Computed values

LDA against the same mixture relaxed again predicts that HfMnZn2 (space group P63mc) (compare: mixture) has an E(compound) − E(competing-phase mixture) in DFT-LDA of 109 meV atom⁻¹.
r²SCAN+rVV10 predicts that AlHTe (space group #5) has a D$_{calc}$ of 4.11 g/cm^3, an energy relative to the most stable decomposition products of 14 meV atom⁻¹ and a cohesive energy per atom of 3.17 eV per atom.